r2SCAN gives Zn2Al2O5 in Pmc21 a ρ of 4.97 g/cc, an energy relative to competing phases of 52 meV/atom and a cohesive energy of the solid of 5.27 eV atom⁻¹.
r2SCAN+U predicts that Au2Ti2O5 in C2/m (treated as non-magnetic) has a ρ of 8.07 g/cc.
r2SCAN+rVV10 gives cadmium telluride (CdTe) in Pnma a ρ of 6.01 g/cc and a cohesive energy of the solid of 2.34 eV atom⁻¹. In the lab, CdTe (F-43m) shows a density of 5.86 g/cm³ (300 K) and a cohesive energy of 99 kcal/mol.
r2SCAN gives Hf2TiO6 in Pbcn a ρ of 8.08 g/cc and a cohesive energy of the solid of 7.45 eV atom⁻¹.
r2SCAN gives NaWSi2 in Cmcm a ρ of 6.04 g/cc, an energy relative to competing phases of 317 meV/atom, a cohesive energy of the solid of 4.51 eV atom⁻¹ and an electronic DOS g(E_F) of 0.27 per eV per atom.
r2SCAN predicts that VWNi2 in P21/m has a ρ of 11.79 g/cc, an energy relative to competing phases of 51 meV/atom, a cohesive energy of the solid of 5.62 eV atom⁻¹ and an electronic DOS g(E_F) of 0.69 per eV per atom.
r2SCAN+D4 predicts that La2PtBiSb in P3m1 has a ρ of 8.87 g/cc and an electronic DOS g(E_F) of 0.008 per eV per atom.
r2SCAN predicts that LaNbSn2 in Amm2 has a ρ of 7.19 g/cc, an energy relative to competing phases of 74 meV/atom, a cohesive energy of the solid of 4.76 eV atom⁻¹ and an electronic DOS g(E_F) of 0.60 per eV per atom.